DFT results

Q: What does DFT (r2SCAN) give for a Ga atom (bonded to 5 O; 3.85 Å from the defect) at an O vacancy with one H 2.4 Å away (charge -1; as H on metal; the missing O was bonded to 1 Ga and 2 Zn; the metals nearest to the vacant site are Zn at 1.5 Å, Ga at 1.6 Å, Zn at 1.6 Å, Zn at 3.5 Å and Ga at 3.6 Å) in low-density amorphous structure of InGaZnO₄ at 5.24 grams per cubic centimetre (remark: such values missed their lab check; a learned potential made the glass; metals trap two of the electrons, and in HSE06 such forms are almost never as stable as charge +1)?
A: The ⁷¹Ga quadrupole coupling C_Q (eQV_zz/h) is -8.4 MHz and the η_Q is 0.76.

Task: estimate the LAK on r²SCAN geometries result for a Ga atom (neighbours O at 1.83, 1.88 and 1.91 Å; H at 1.52 Å; nearest metal Ga at 3.09 Å; 1.52 Å from the defect) at interstitial H (charge -1; as H on metal; nearest metals Ga at 1.5 Å, Ga at 2.8 Å, Ga at 3.0 Å, Ga at 3.3 Å and In at 3.4 Å) in amorphous In-Ga mixed oxide with a molar In-to-Ga ratio of 1:2 (remark: such values missed their lab check; a learned potential made the glass; usually not the lowest form at this charge).
Answer: ⁷¹Ga quadrupole coupling C_Q (eQV_zz/h) -35.2 MHz and η_Q 0.55

Task: estimate the r²SCAN with semicore states result for a Ga atom (bonded to 4 O at 1.84 to 1.88 Å) in amorphous oxide with a metal composition of In:Ga:Zn = 2:3:1 (pristine, quenched model 4) (remark: such values missed their lab check; a learned potential made the glass).
Answer: ⁷¹Ga quadrupole coupling C_Q (eQV_zz/h) 12.5 MHz

Task: estimate the LAK on r²SCAN geometries result for a Ga atom (bonded to 4 O; to 5 O without the defect; 3.43 Å from the defect) at interstitial H (charge +1; as a hydroxyl; nearest metals Ga at 2.5 Å, Ga at 2.6 Å, Ga at 2.7 Å, Zn at 2.9 Å and Ga at 2.9 Å) in amorphous Ga-Zn oxide (Ga:Zn = 2:1) (remark: such values missed their lab check; a learned potential made the glass; includes a lasting rearrangement of the glass).
Answer: ⁷¹Ga quadrupole coupling C_Q (eQV_zz/h) 10.3 MHz

Task: estimate the LAK on r²SCAN geometries result for a Ga atom (bonded to 4 O at 1.81 to 1.93 Å) in amorphous Ga-Zn oxide (Ga:Zn = 5:1) (defect-free, quenched sample 4) (remark: such values missed their lab check; a learned potential made the glass).
Answer: ⁷¹Ga quadrupole coupling C_Q (eQV_zz/h) 19.7 MHz

Q: What does LAK on r²SCAN geometries give for a Ga atom (bonded to 4 O; 3.84 Å from the defect) at an O vacancy (charge +2; the missing O was bonded to 3 Ga; nearest metals Ga at 1.8 Å, Ga at 2.3 Å, Ga at 2.4 Å, Ga at 2.5 Å and In at 3.5 Å) in amorphous In-Ga mixed oxide with a molar In-to-Ga ratio of 1:5 (remark: such values missed their lab check; a learned potential made the glass)?
A: The ⁷¹Ga quadrupole coupling C_Q (eQV_zz/h) is -16.6 MHz.

Task: estimate the r²SCAN with semicore states result for a Ga atom (bonded to 5 O at 1.86 to 2.11 Å) in amorphous oxide with a metal composition of In:Ga:Zn = 1:2:1 (pristine, quenched model 7) (remark: such values missed their lab check; a learned potential made the glass).
Answer: ⁷¹Ga quadrupole coupling C_Q (eQV_zz/h) -22.9 MHz

Task: estimate the DFT (r2SCAN) result for a Ga atom (bonded to 4 O; 3.27 Å from the defect) at an O vacancy holding one H (charge +1; as H on metal; the missing O was bonded to 3 Ga; nearest metals Ga at 2.0 Å, Ga at 2.0 Å, Ga at 2.2 Å, Ga at 3.1 Å and Ga at 3.3 Å) in amorphous Ga₂O₃ (remark: such values missed their lab check; a learned potential made the glass).
Answer: ⁷¹Ga quadrupole coupling C_Q (eQV_zz/h) 16.7 MHz and η_Q 0.69

Q: What does HSE06 on r²SCAN geometries give for a Ga atom (bonded to 4 O; 3.04 Å from the defect) at an O vacancy holding one H (charge -1; as H on metal; the missing O was bonded to 1 Ga and 2 Zn; nearest metals Zn at 1.6 Å, Ga at 1.7 Å, Zn at 2.1 Å, Zn at 3.2 Å and Ga at 3.3 Å) in amorphous In-Ga-Zn oxide (In:Ga:Zn = 1:1:2) (remark: such values missed their lab check; a learned potential made the glass; it may ionize in a larger cell; metals trap two of the electrons, and in HSE06 such forms are almost never as stable as charge +1)?
A: The ⁷¹Ga quadrupole coupling C_Q (eQV_zz/h) is -16.8 MHz.

Q: What does DFT (r2SCAN) give for a Ga atom (bonded to 4 O; to 5 O without the defect; 2.19 Å from the defect) at an O vacancy holding two H (charge +2; as one H on metal and a hydroxyl; the missing O was bonded to 2 Ga and 1 Zn; nearest metals Ga at 1.9 Å, Ga at 2.2 Å, Zn at 2.6 Å, Ga at 3.0 Å and Ga at 3.6 Å) in amorphous In-Ga-Zn oxide (In:Ga:Zn = 1:4:1) (remark: such values missed their lab check; a learned potential made the glass)?
A: The ⁷¹Ga quadrupole coupling C_Q (eQV_zz/h) is -32.7 MHz and the η_Q is 0.69.

Task: estimate the HSE06 on r²SCAN geometries result for a Ga atom (bonded to 4 O; 3.60 Å from the defect) at an O vacancy with one H 2.7 Å away (charge -1; as H on metal; the missing O was bonded to 2 In and 1 Ga; the metals nearest to the vacant site are In at 1.5 Å, Ga at 1.7 Å, In at 2.9 Å, Zn at 3.2 Å and In at 3.3 Å) in amorphous oxide with a metal composition of In:Ga:Zn = 3:1:1 (remark: such values missed their lab check; a learned potential made the glass; metals trap two of the electrons, and in HSE06 such forms are almost never as stable as charge +1; includes a lasting rearrangement of the glass).
Answer: ⁷¹Ga quadrupole coupling C_Q (eQV_zz/h) -16.5 MHz

Q: What does LAK on r²SCAN geometries give for a Ga atom (bonded to 5 O at 1.84 to 2.09 Å) in amorphous oxide with a metal composition of In:Ga:Zn = 3:2:1 (pristine, quenched model 8) (remark: such values missed their lab check; a learned potential made the glass; the sign means little, as η is near 1)?
A: The ⁷¹Ga quadrupole coupling C_Q (eQV_zz/h) is 17.4 MHz.